Compound & Symmetry & System & Method & Result \\
\hline
Li2Mg2In & R-3m & wavelength: 250, thickness: 10 & DFT (PBE) & least plasma energy over polarisations 4.58 eV; reflectance at 250 nm 79 %; plasmonic quality −ε1/ε2 at 250 nm 3.22; lightness L* 90; redness a* -2; yellowness b* -2 \\
GeK$_{3}$NiSr & P4/nmm & - & DFT (r2SCAN) & least plasma energy over polarisations 2.15 eV; share of sunlight that a flat surface absorbs 34 %; plasmonic quality −ε1/ε2 at 633 nm 1.48; reflectance at 633 nm 63 %; transmittance of daylight through a film 10 nm thick 76 %; contrast of the reflectance between polarisations at 633 nm 11 points \\